Calculated properties

Boltzmann equation in PET-MAD, on a structure that the potential relaxed and DFT didn't run on Bi2In2Se5 (P-3m1), temperature: 300 finished: relative coherence contribution to the lattice thermal conductivity at 300 K (BTE, machine-learned potential) = 3.45 %, fraction of the scattering of heat-carrying phonons arising from four-phonon (4ph) processes at 300 K in a Boltzmann transport calculation with a machine learning interatomic potential (MLIP) = 8.3 %, MLIP-BTE mean free path Λ50 at 50% thermal conductivity accumulation at 300 K = 34.3 nm, a-axis lattice thermal conductivity at 300 K (BTE, machine-learned potential) = 4.51 W/(m·K), lattice thermal conductivity along the b axis at 300 K from the Boltzmann transport equation with a machine-learning potential = 4.51 W/(m·K), lattice thermal conductivity κL in the c direction at 300 K from the phonon BTE with a machine learning interatomic potential = 0.44 W/(m·K)